LaLu3N2Se2F2 (space group Cm, #8) by HSE06 hybrid DFT (remark: doubtful: it includes the strain energy of another functional's geometry) -> energy of mixing from La2NSeF and Lu2NSeF in the C2/m structure 42.91 meV/atom